[DFT-HSE06] Ba2CdBi2 in Cmc21, (100) surface, 10.0 Å film: surface energy γ = 0.59 J m-2
[optPBE-vdW] Sc₂NS in P6₃/mmc, (11-20) surface, 8.3 Å film: near-Fermi-level density of states (DOS, window half-width ≈ 0.2 eV) = 0.379 states/eV per atom
[DFT (LDA)] Zn₅Sc₄Sr, (110)-oriented film, about 7 Å thick (on the ordered crystal's own axes), with Ba for the outermost Sr: electron work function = 2.63 eV
[DFT-r2SCAN] Hf₂Mg₃ in R-3m, (11-20) surface, 9.5 Å film: mean distance to the closest neighbouring atom = 3.053 angstrom, distance between the top and bottom atomic planes of the slab = 7.977 angstrom, closest atom–atom distance = 2.917 angstrom
[r2SCAN+D3(BJ)] Zr2S3Te in C2/m: calculated highest occupied to lowest unoccupied eigenvalue gap = 0.139 eV
[DFT-PBEsol] Ti₂HfN₂ in Immm, (100) surface, 7.7 Å film: near-Fermi-level density of states (DOS, window half-width ≈ 0.2 eV) = 0.843 states/eV per atom
[DFT-PBEsol] A15 IrMo₃, Hf-for-Mo substitution, 16.7% Hf: near-Fermi-level density of states (DOS, window half-width ≈ 0.4 eV) = 0.994 states/eV per atom
[MACE-MPA-0 (machine-learned potential)] Al₂RhRu in Fm-3m, (110) surface, 4.2 Å film: surface energy γ = 2.24 J m-2
[revTPSS] Bi₂Ag₂RbCs₃ in Pm (remark: doubtful: it includes the strain energy of another functional's geometry): ΔH_f = -0.27 eV/atom
[DFT-r2SCAN] Ni₃Fe₇ in C2/m, (100) surface, 6.3 Å film (remark: doubtful: it includes the strain energy of another functional's geometry): surface energy γ = 2.39 J m-2
[DFT-PBEsol] CoNi3Al3 in Imm2, (100) surface, 4.0 Å film: electron work function = 4.46 eV
[OFR2] Sb₂Se₂Te in R-3m, Ag-for-Sb substitution, 1 in 14: calculated largest gap near E_F = 0.437 eV, calculated highest occupied to lowest unoccupied eigenvalue gap = 0.000 eV
[DFT-r2SCAN] Ni₂HfSi₂ in I4/mmm, Au-for-Hf substitution, 1 in 5: a-axis length = 3.738 angstrom, c-axis lattice parameter = 9.609 angstrom, ⟨d⟩ from the doped site to its 16 NNs = 2.967 angstrom, relative change in mean atomic volume = 0.633 %
[DFT-PBEsol] Sc₃SiTe₂ in C2/m: lowest zone-center optical phonon frequency (negative if imaginary) = 72.24 1/cm
[DFT-HSE06] AlInSrTe₄ in P4/nbm, (100) surface, 8.2 Å film: surface energy γ = 0.16 J m-2
[r2SCAN+SOC] CaTaNO2 in I4/mcm, neutral Ca-on-Ta antisite, 40-atom cell, from the pure elements: formation energy = 6.99 eV
[DFT (LDA)] ordered In₀.₅Al₀.₅Se in P-1: harmonic average of the effective mass of holes over crystal directions = 0.318 m_e
[DFT-r2SCAN] Ba2Al in P-62m, (10-10) surface, 22.7 Å film: near-Fermi-level density of states (DOS, window half-width ≈ 0.2 eV) = 1.040 states/eV per atom
[N12-SX] Na2CdSTe in P3m1, (11-20) surface, 9.1 Å film: calculated lowest direct band-gap energy E_dir = 2.673 eV
[DFT-PBEsol] AlRu₂Si in P4/mmm, (110) surface, 8.3 Å film: electron work function = 4.86 eV
[DFT-PBEsol] IrLi₈O₆ in R-3, P-for-O substitution, 8.33% P: c-axis lattice parameter = 15.49 angstrom, ⟨d⟩ from the doped site to its 7 NNs = 2.433 angstrom, relative change in mean atomic volume = 7.975 %
[rVV10] Sn₃TiS₅Se₃ in P1, neutral S-site vacancy (site 3 of 5), 24-atom cell: near-Fermi-level density of states (DOS, window half-width ≈ 0.4 eV) = 0.296 states/eV per atom
[DFT-PBEsol] BeCsBr₃ in Cmc2₁, (010) surface, 21.4 Å film (remark: doubtful: the cells may differ in a second way, such as a distortion that only some of them made, so their differences needn't come from the stated change): electron affinity χ = 1.89 eV
[DFT-PBEsol] NbCs₂ClI₅ in I4mm, Br-for-Cl substitution, 1 in 4: near-Fermi-level density of states (DOS, window half-width ≈ 0.4 eV) = 0.751 states/eV per atom